{"formula": "surface reaction (CH3)3CN_ads → CH3C(CH2)(CH3)N_ads + H_ads on single-crystal W(110)", "xc": "rev-vdW-DF2", "remark": "not checked against measurements", "reaction energy (each species adsorbed separately) [eV]": -0.32}
{"formula": "NiSi (nickel monosilicide)", "sg": "Pnma", "case": "MnP-type, b < a < c, uniaxial tension along [010], all other stress components relaxed", "xc": "RPBE", "remark": "not checked against measurements; not well converged with the k-mesh, so an early peak may not be real", "engineering tensile strain at the peak stress [%]": 17.5}
{"formula": "two-atom system of uncharged V and Ge in free space", "case": "lowest-lying state found, measured from the free-atom dissociation limit", "xc": "scalar-relativistic LDA", "remark": "not checked against measurements", "interaction energy (0.6 Å apart) [eV]": 662.7, "interaction energy (0.7 Å apart) [eV]": 392.5, "interaction energy (0.8 Å apart) [eV]": 245.4, "interaction energy (0.9 Å apart) [eV]": 154.8, "interaction energy (1 Å apart) [eV]": 96.95, "interaction energy (1.1 Å apart) [eV]": 60.20}
{"formula": "ZrO2 with the monoclinic P21/c structure and dual cation substitution by Al (12.5%) and W (6.25%)", "case": "no applied stress, one SQS realization with cell contents Zr26Al4W2O64", "xc": "r2SCAN+rVV10", "monoclinic angle [degrees]": 98.4, "volume per cation site [Å³]": 34.26}
{"formula": "a-SiN:H with 20 at.% H (Si44N62H26 model)", "case": "reaction Si-H + HF → Si-F + H2 of one molecule with one Si-H bond, lowest obtained in a survey of bonds of the same type", "xc": "PBE0-D3(BJ) on r2SCAN+rVV10 geometries", "remark": "barely checked against measurements; the glass is a bond-switching model; probably about 0.2 eV too low, to judge by coupled cluster on molecules", "transition-state energy (relative to the free gas and the empty glass) [eV]": 0.57}
{"formula": "a-InGaZnO4 cooled at a rate of 3 × 10¹² K/s", "case": "In atom (bonded to 6 O at 2.03 to 2.34 Å), defect-free, melt-quenched sample 4", "xc": "HSE06 on r2SCAN geometries", "remark": "such values missed their lab check, which had only other elements; a learned potential made the glass", "quadrupole coupling C_Q of ¹¹⁵In [MHz]": -378}
{"formula": "Ge (germanium)", "sg": "Fd-3m", "case": "γ-line for a rigid shift of 1/2[1-10] on the (111) plane, shuffle-set slip, 2×10²⁰ conduction electrons per cubic centimeter", "xc": "PBEsol on r2SCAN geometries", "remark": "not checked against measurements", "unstable stacking fault energy (also relaxed sideways) [mJ/m²]": 1075}
{"formula": "monoclinic hafnium oxide", "sg": "P21/c", "case": "interstitial Mo (Mo_i), spin-polarized, total moment 1 μB at charge state +3 and 2 μB at charge state +2, not the lowest-energy structure but a metastable one at charge state +2", "xc": "r²SCAN", "mass-weighted displacement ΔQ between the charge states (+3/+2) [amu^½ Å]": 4.81, "largest displacement of an atom between the charge states (+3/+2) [Å]": 0.32}
{"formula": "bixbyite In2O3", "sg": "Ia-3", "case": "Si on In's site, S6-symmetric In site, charge +1, no free-carrier scattering, 1e20 defects/cm³", "xc": "PBEsol (partly with r2SCAN force constants) + T-matrix and Boltzmann transport", "remark": "the same calculation in r2SCAN missed its lab check on dopants that give free carriers", "mean phonon-defect scattering rate from the mass change alone (0.5 THz) [ns⁻¹]": 0.0095, "mean phonon-defect scattering rate from the mass change alone (1 THz) [ns⁻¹]": 0.14, "mean phonon-defect scattering rate from the mass change alone (1.5 THz) [ns⁻¹]": 0.69, "mean phonon-defect scattering rate from the mass change alone (2 THz) [ns⁻¹]": 2.2, "mean phonon-defect scattering rate from the mass change alone (3 THz) [ns⁻¹]": 16, "mean phonon-defect scattering rate from the mass change alone (4 THz) [ns⁻¹]": 33}
{"formula": "fragmentation of surface-bound Mo((CH3)3CNH)(NH) into Mo(NH) and (CH3)3CNH adsorbates on Mo/N-terminated beta-Mo2N(001)", "xc": "rev-vdW-DF2", "remark": "this method missed its lab check; no saddle was found on the path", "energy of the proposed path's top above the adsorbed reactant [eV]": 1.18}
{"formula": "diamond cubic silicon", "case": "substitutional vanadium impurity, charge 0, spin 1/2, about D2d symmetry, nucleus: Si with 4 Si at 2.35 to 2.36 Å, 5.98 Å from the atom with the most spin, mean of 8 alike", "xc": "r2SCAN on HSE06 geometries", "remark": "the ground state is unsure; sensitive to the k-mesh", "net spin on the atom (in its Voronoi cell) [electrons]": -0.004}
{"formula": "a-SiO2 terminated by OH at an areal density of 4.1 nm⁻²", "case": "band of the N-C stretch of CH3 bonded to N (mixed with the C-C stretch of CH3 bonded to C; 2 modes per cell) at the reacting site after the step O-H* + O-Hf(NEtMe)3* → (O)2Hf(NEtMe)2* + HNEtMe (earlier: Hf(NEtMe)4 binds at O-H and loses NEtMe as HNEtMe), cell covering 1.5 square nanometres", "xc": "r2SCAN+rVV10", "remark": "one small patch, and a learned potential made the glass; the product may have lower forms", "mean length of the stretching bonds [Å]": 1.456, "Cartesian force constant between the bond's two atoms (along the bond) [eV/Å²]": 19.5, "share of the named motion in the band [%]": 24}